Compound & Symmetry & Theory & Result \\
\hline
copper mercury nickel fluoride CuHg₂NiF₈ & #2 & r2SCAN+U shifted to the HSE06 gap & static refractive index n(0) 1.70; electronic contribution to the dielectric constant 2.89; refractive index at 589 nm 1.73; optical birefringence (λ → ∞) 0.082; Δn(589 nm) 0.096; Abbe's number 26 \\
Pb₃As₂Te₆ & #166 & r2SCAN+rVV10 shifted to the HSE06 gap & static refractive index n(0) 6.26; electronic contribution to the dielectric constant 39.2; refractive index at 589 nm 4.70; optical birefringence (λ → ∞) 0.233; Δn(589 nm) 0.533; threshold energy for direct absorption of 1 per micrometer 0.62 eV \\